CNNbTi (R3m, no. 160), neutral vacancy on the niobium sublattice, calculated in a cell of 28 atoms / optB86b-vdW / density of states N(E) averaged over approximately E_F ± 0.4 eV: 0.296 states/eV per atom
Pt3PdSi4 (Pm) / DFT (PBE) / density of states N(E) averaged over approximately E_F ± 0.4 eV: 0.271 states/eV per atom
CFeSe3 (R-3c, no. 167), antimony-on-carbon substitution, sublattice concentration 1/6 / DFT (PBEsol) / density of states N(E) averaged over approximately E_F ± 0.4 eV: 0.589 states/eV per atom / degree of spin polarisation around E_F: -8.53 % / total spin magnetic moment of the cell: 9.252 μ_B / maximum local spin moment: 2.687 μ_B
tetragonal pentamolybdenum trisilicide / DFT (PBEsol) / density of states N(E) averaged over approximately E_F ± 0.4 eV: 0.625 states/eV per atom
Al8CuMo2Ni (P4/mmm, no. 123), cadmium-on-aluminum substitution, sublattice concentration 1/16 / DFT-LDA / density of states N(E) averaged over approximately E_F ± 0.4 eV: 0.221 states/eV per atom
Hf2TiN3 (Immm) / vdW-DF-cx / density of states N(E) averaged over approximately E_F ± 0.4 eV: 0.375 states/eV per atom
ordered NbS0.75SeTe0.25 (Cm, no. 8) / r2SCAN+rVV10 / density of states N(E) averaged over approximately E_F ± 0.4 eV: 0.646 states/eV per atom
ordered Ta0.5Nb0.5C (P-6, no. 174) / revTPSS (remark: doubtful: the cell's symmetry or starting geometry may have kept it from a lower structure) / density of states N(E) averaged over approximately E_F ± 0.4 eV: 0.583 states/eV per atom